Simulation summary

Compound, Space group, System, Theory, Result
Ta2Mo5, R-3m, "neutral Mo vacancy (next to 2 Mo and 6 Ta), 28-atom cell", GGA-PBEsol, DOS near EF (about ±0.4 eV) 0.621 states/eV per atom
FeCo5Ga4, P4/mmm, -, PET-OMat-S (machine-learned potential), cell volume per atom 11.9 Å^3/atom
Ga2GeSe, I-42d, -, HSE06 hybrid DFT, cell volume per atom 24.0 Å^3/atom
CaIrCoSi2, I-4m2, "neutral Si vacancy, 25-atom cell", DFT-LDA, DOS near EF (about ±0.4 eV) 0.543 states/eV per atom